## low-density a-InGaZnO$_4$ (ρ = 5.24 g/cm³), 8 O atoms (those within 4 Å of the defect) at an O vacancy (charge +2; the missing O was bonded to 2 Ga and 1 Zn; nearest metals Zn at 2.8 Å, Ga at 3.0 Å, Ga at 3.1 Å, Ga at 3.1 Å and Zn at 3.1 Å)
r2SCAN results
remark: not checked against measurements; a learned potential made the glass; includes a lasting rearrangement of the glass; without the cell's charged background, about 0.2 eV higher per unit of positive charge
average initial-state O 1s BE shift vs. the same atoms in the defect-free cell: 0.09 eV